{"formula": "LiScSeTe", "sg": "R3m", "xc": "PET-OMat-S+D3(BJ) (machine-learned potential)", "B0 [GPa]": 34}
{"formula": "FePt3Cd2", "sg": "P4/mmm", "xc": "DFT-HSE06", "B0 [GPa]": 163}
{"formula": "YGaSe3", "sg": "Pnma", "xc": "MACE-MPA-0+D3(BJ) (machine-learned potential)", "B0 [GPa]": 60}
{"formula": "Co5Ru3", "sg": "Cmmm", "xc": "PET-OMat-S (machine-learned potential)", "B0 [GPa]": 168}
{"formula": "AlLaPt", "sg": "C2/m", "xc": "DFT-PBEsol", "B0 [GPa]": 81}
{"formula": "Rh2V", "sg": "I4/mmm", "xc": "DFT-HSE06", "B0 [GPa]": 263}
{"formula": "Sr3Ga3Ge2TaO14", "sg": "P321", "xc": "DFT-PBEsol", "B0 [GPa]": 98}
{"formula": "MnPd5Sb", "sg": "P4/mmm", "xc": "MACE-MPA-0 (machine-learned potential)", "B0 [GPa]": 129}
{"formula": "Pt7Ti", "sg": "I4/mmm", "xc": "PET-OMat-S (machine-learned potential)", "B0 [GPa]": 233}
{"formula": "Hf3O10Sn2", "sg": "R-3m", "xc": "PET-OMat-S (machine-learned potential)", "B0 [GPa]": 220}
{"formula": "Cd2Hg2STe3", "sg": "P1", "xc": "DFT-PBEsol", "remark": "doubtful: it relaxed to a cell whose proportions differ from the given one's by over 8%", "B0 [GPa]": 45}
{"formula": "Ag2Al3Sr", "sg": "P6/mmm", "xc": "DFT-PBEsol", "B0 [GPa]": 76}
{"formula": "Ta3Ru", "sg": "Pm-3n", "xc": "DFT-PBEsol", "B0 [GPa]": 249}
{"formula": "YSc2InN", "sg": "P4/mmm", "xc": "MACE-MPA-0 (machine-learned potential)", "B0 [GPa]": 88}
{"formula": "half-Heusler PbPtZr", "xc": "PET-OMAD-S (machine-learned potential)", "B0 [GPa]": 130}
{"formula": "Ag3AuO6", "sg": "P1", "xc": "DFT-PBEsol", "B0 [GPa]": 91}